Calculated properties

A Zn atom (bonded to 4 O; 3.55 Å from the defect) at interstitial H (charge -1; as H on metal; nearest metals Ga at 1.6 Å, Zn at 1.8 Å, Ga at 3.0 Å, Zn at 3.2 Å and Ga at 3.3 Å) in reduced-density amorphous InGaZnO₄ (ρ = 5.24 g cm⁻³) was studied in r2SCAN (remark: not checked against measurements; a learned potential made the glass; usually not the lowest form at this charge; without the cell's charged background, about 0.2 eV higher per unit of positive charge; with the core hole its sign may differ), where its initial-state Zn 1s binding energy relative to the average for zinc in the defect-free film equals -0.04 eV and its initial-state Zn 1s core-level binding energy shift relative to the same atom in the defect-free structure equals 0.03 eV.
Within r2SCAN, a Zn atom (bonded to 4 O; 3.80 Å from the defect) at interstitial H (charge -1; as H on metal; nearest metals Zn at 1.6 Å, Zn at 1.7 Å, Zn at 3.2 Å, Zn at 3.2 Å and Zn at 3.2 Å) in amorphous Ga-Zn oxide (Ga:Zn = 1:5) (remark: not checked against measurements; a learned potential made the glass; usually not the lowest form at this charge; without the cell's charged background, about 0.2 eV higher per unit of positive charge; with the core hole its sign may differ) is found to have an initial-state Zn 1s binding energy relative to the average for zinc in the defect-free film of -0.53 eV and an initial-state Zn 1s core-level binding energy shift relative to the same atom in the defect-free structure of -0.24 eV.
Within r2SCAN, a Zn atom (bonded to 5 O; 3.94 Å from the defect) at interstitial H (charge -1; as H on metal; nearest metals Ga at 1.5 Å, Ga at 2.3 Å, Zn at 2.5 Å, Zn at 3.0 Å and Ga at 3.1 Å) in amorphous In-Ga-Zn oxide (In:Ga:Zn = 1:1:4) (remark: not checked against measurements; a learned potential made the glass; usually not the lowest form at this charge; without the cell's charged background, about 0.2 eV higher per unit of positive charge; with the core hole its sign may differ) is found to have an initial-state Zn 1s binding energy relative to the average for zinc in the defect-free film of 0.13 eV and an initial-state Zn 1s core-level binding energy shift relative to the same atom in the defect-free structure of 0.03 eV.
A Zn atom (bonded to 4 O; 1.99 Å from the defect) at an O vacancy (charge +2; the missing O was bonded to 1 In and 4 Zn; nearest metals Zn at 2.0 Å, Zn at 2.0 Å, In at 2.3 Å, Zn at 2.8 Å and Zn at 2.9 Å) in amorphous In-Zn oxide (In:Zn = 1:3) was studied in r2SCAN (remark: not checked against measurements; a learned potential made the glass; without the cell's charged background, about 0.2 eV higher per unit of positive charge; with the core hole its sign may differ), where its initial-state Zn 1s binding energy relative to the average for zinc in the defect-free film equals 0.31 eV and its initial-state Zn 1s core-level binding energy shift relative to the same atom in the defect-free structure equals 0.00 eV.
A Zn atom (bonded to 3 O; to 4 O without the defect; 2.38 Å from the defect) at an O vacancy (charge +2; the missing O was bonded to 1 Ga and 2 Zn; nearest metals Zn at 2.4 Å, Ga at 2.5 Å, Zn at 2.7 Å, Zn at 3.0 Å and Zn at 3.4 Å) in amorphous In-Ga-Zn oxide (In:Ga:Zn = 5:1:3) was studied in r2SCAN (remark: not checked against measurements; a learned potential made the glass; includes a lasting rearrangement of the glass; without the cell's charged background, about 0.2 eV higher per unit of positive charge; with the core hole its sign may differ), where its initial-state Zn 1s binding energy relative to the average for zinc in the defect-free film equals 0.68 eV and its initial-state Zn 1s core-level binding energy shift relative to the same atom in the defect-free structure equals 0.99 eV.
Within r2SCAN, a Zn atom (bonded to 4 O; 3.40 Å from the defect) at an O vacancy (charge +2; the missing O was bonded to 2 In and 1 Ga; nearest metals In at 2.2 Å, Ga at 2.5 Å, In at 2.5 Å, Zn at 3.4 Å and In at 3.9 Å) in amorphous In-Ga-Zn-O (In:Ga:Zn = 1:1:2) (remark: not checked against measurements; a learned potential made the glass; includes a lasting rearrangement of the glass; without the cell's charged background, about 0.2 eV higher per unit of positive charge; with the core hole its sign may differ) is found to have an initial-state Zn 1s binding energy relative to the average for zinc in the defect-free film of -0.10 eV and an initial-state Zn 1s core-level binding energy shift relative to the same atom in the defect-free structure of 0.00 eV.
A Zn atom (bonded to 4 O; 2.13 Å from the defect) at an O vacancy (charge +2; the missing O was bonded to 2 Ga and 1 Zn; nearest metals Zn at 2.1 Å, Ga at 2.3 Å, Ga at 2.8 Å, Zn at 3.1 Å and In at 3.1 Å) in amorphous In-Ga-Zn oxide (In:Ga:Zn = 2:1:2) was studied in r2SCAN (remark: not checked against measurements; a learned potential made the glass; without the cell's charged background, about 0.2 eV higher per unit of positive charge; with the core hole its sign may differ), where its initial-state Zn 1s binding energy relative to the average for zinc in the defect-free film equals 0.41 eV and its initial-state Zn 1s core-level binding energy shift relative to the same atom in the defect-free structure equals 0.07 eV.
A Zn atom (with a share of the trapped electrons; neighbours O at 1.99, 2.00 and 2.01 Å; nearest metal Ga at 2.54 Å; 1.72 Å from the defect) at an O vacancy (charge 0; the missing O was bonded to 1 In, 1 Ga and 1 Zn; nearest metals Ga at 1.5 Å, Zn at 1.7 Å, In at 2.4 Å, Zn at 3.2 Å and In at 3.7 Å) in amorphous In-Ga-Zn oxide (In:Ga:Zn = 5:1:6) was studied in r2SCAN (remark: not checked against measurements; a learned potential made the glass; with the core hole its sign may differ), where its initial-state Zn 1s binding energy relative to the average for zinc in the defect-free film equals 0.35 eV and its initial-state Zn 1s core-level binding energy shift relative to the same atom in the defect-free structure equals 0.66 eV.
A Zn atom (bonded to 4 O; 3.05 Å from the defect) at interstitial H (charge -1; as H on metal; nearest metals In at 1.8 Å, Zn at 2.3 Å, In at 2.8 Å, Zn at 3.0 Å and Zn at 3.1 Å) in amorphous In-Ga-Zn-O (In:Ga:Zn = 4:2:3) was studied in r2SCAN (remark: not checked against measurements; a learned potential made the glass; usually not the lowest form at this charge; without the cell's charged background, about 0.2 eV higher per unit of positive charge; with the core hole its sign may differ), where its initial-state Zn 1s binding energy relative to the average for zinc in the defect-free film equals 0.15 eV and its initial-state Zn 1s core-level binding energy shift relative to the same atom in the defect-free structure equals 0.19 eV.
Within r2SCAN, a Zn atom (bonded to 5 O; to 4 O without the defect; 2.37 Å from the defect) at interstitial H (charge -1; as a hydroxyl; nearest metals Zn at 2.4 Å, Zn at 2.4 Å, In at 2.6 Å, Zn at 2.7 Å and Zn at 2.7 Å) in amorphous In-Ga-Zn-O (In:Ga:Zn = 1:3:6) (remark: not checked against measurements; a learned potential made the glass; metals trap two of the electrons, and in HSE06 such forms are almost never as stable as charge +1; without the cell's charged background, about 0.2 eV higher per unit of positive charge; with the core hole its sign may differ) is found to have an initial-state Zn 1s binding energy relative to the average for zinc in the defect-free film of 0.00 eV and an initial-state Zn 1s core-level binding energy shift relative to the same atom in the defect-free structure of -0.25 eV.
Within r2SCAN, a Zn atom (bonded to 3 O and 1 H; to 4 O without the defect; 1.85 Å from the defect) at an O vacancy holding one H (charge +1; as H on metal; the missing O was bonded to 1 Ga and 2 Zn; nearest metals Ga at 1.9 Å, Zn at 2.0 Å, Zn at 2.8 Å, Zn at 3.0 Å and Zn at 3.3 Å) in amorphous In-Ga-Zn oxide (In:Ga:Zn = 2:1:1) (remark: not checked against measurements; a learned potential made the glass; without the cell's charged background, about 0.2 eV higher per unit of positive charge; with the core hole its sign may differ) is found to have an initial-state Zn 1s binding energy relative to the average for zinc in the defect-free film of 0.47 eV and an initial-state Zn 1s core-level binding energy shift relative to the same atom in the defect-free structure of 0.93 eV.
Within r2SCAN, a Zn atom (bonded to 4 O; 3.52 Å from the defect) at an O vacancy holding two H (charge +2; as one H on metal and a hydroxyl; the missing O was bonded to 1 In, 1 Ga and 2 Zn; nearest metals Zn at 1.7 Å, Ga at 2.0 Å, Zn at 2.1 Å, In at 3.0 Å and Ga at 3.4 Å) in amorphous In-Ga-Zn-O (In:Ga:Zn = 3:1:2) (remark: not checked against measurements; a learned potential made the glass; includes a lasting rearrangement of the glass; without the cell's charged background, about 0.2 eV higher per unit of positive charge; with the core hole its sign may differ) is found to have an initial-state Zn 1s binding energy relative to the average for zinc in the defect-free film of -0.10 eV and an initial-state Zn 1s core-level binding energy shift relative to the same atom in the defect-free structure of -0.15 eV.
A Zn atom (neighbours O at 1.87, 1.95, 1.96 and 1.97 Å; nearest metal Zn at 3.02 Å) in amorphous GaZnO_x (Ga/Zn = 1/1) (pristine, quenched model 1) was studied in r2SCAN (remark: not checked against measurements; a learned potential made the glass), where its initial-state Zn 1s binding energy relative to the average for zinc in the defect-free film equals -0.34 eV.
Within r2SCAN, a Zn atom (neighbours O at 1.92, 1.97, 1.99 and 2.02 Å; nearest metal Zn at 2.71 Å; 2.52 Å from the defect) at interstitial H (charge +1; as a hydroxyl; nearest metals Zn at 2.4 Å, Zn at 2.4 Å, Zn at 2.4 Å, Zn at 2.5 Å and Zn at 2.5 Å) in amorphous InZnO_x (In/Zn = 1/5) (remark: not checked against measurements; a learned potential made the glass; without the cell's charged background, about 0.2 eV higher per unit of positive charge; with the core hole its sign may differ) is found to have an initial-state Zn 1s binding energy relative to the average for zinc in the defect-free film of 0.11 eV and an initial-state Zn 1s core-level binding energy shift relative to the same atom in the defect-free structure of -0.14 eV.
A Zn atom (with a share of the trapped electrons; neighbours O at 1.95 and 2.09 Å; nearest metal Ga at 2.49 Å; 1.45 Å from the defect) at an O vacancy (charge 0; the missing O was bonded to 1 Ga and 2 Zn; nearest metals Zn at 1.4 Å, Ga at 1.5 Å, Zn at 2.2 Å, Ga at 3.2 Å and Ga at 3.5 Å) in amorphous GaZnO_x (Ga/Zn = 1/2) was studied in r2SCAN (remark: not checked against measurements; a learned potential made the glass; with the core hole its sign may differ), where its initial-state Zn 1s binding energy relative to the average for zinc in the defect-free film equals 0.95 eV and its initial-state Zn 1s core-level binding energy shift relative to the same atom in the defect-free structure equals 0.90 eV.